DFT results

compound & space group & method & result \\
\hline
NaAgNpCl$_{6}$ & P$\bar{3}$1c, no. 163 & r2SCAN+U & Bader volume averaged over Na sites 9.1 Å³; Bader volume averaged over Ag sites 20.2 Å³; Bader volume averaged over Np sites 18.4 Å³; Bader volume averaged over Cl sites 32.1 Å³ \\
Cs$_{2}$CoAt$_{4}$ & P2$_{1}$/m, no. 11 & r2SCAN+rVV10 & Bader volume averaged over Cs sites 41.4 Å³; Bader volume averaged over Co sites 16.5 Å³; Bader volume averaged over At sites 58.4 Å³ \\